With DFT-r2SCAN, we obtain for VMo3P2 (space group Immm) a worst-axis ρ0λ of 13.8 ×10⁻¹⁶ Ω m².

Calculations on Nb2VCo9 (space group P4/mmm) with DFT-r2SCAN yield a mean V spin magnetic moment including the spin polarization it induces of 1.12 μB.

Calculations on C24H18Cl2N4O2 (space group P-1) with r²SCAN + SOC yield a valence-band spin splitting of 0.00 meV, a VB spin-splitting coefficient α of 0.00 eV Å, a spin-orbit-induced spin splitting in the conduction band of 0.00 meV and a SOC-induced spin-splitting parameter α (conduction band) of 0.00 eV Å.

With DFT-r2SCAN, we obtain for BiTeO4 (space group Cc) a bulk modulus B of 81 GPa.